HSEsol predicts that MgCdSTe [P3m1, No. 156] has a calculated minimum direct band gap of 1.468 eV.
PBEsol gives CuPt<sub>2</sub>Si [C2/m, No. 12] a compression modulus of 218 GPa.
Hartree-Fock gives Y<sub>6</sub>ZnGeN<sub>8</sub> [P-42m, No. 111] a calculated bandgap energy of 7.9 eV.
PBEsol predicts that V<sub>4</sub>IrAu [P4/mmm, No. 123] (remark: without LO-TO splitting) has an ω<sub>max</sub>(Γ) of 280 1/cm.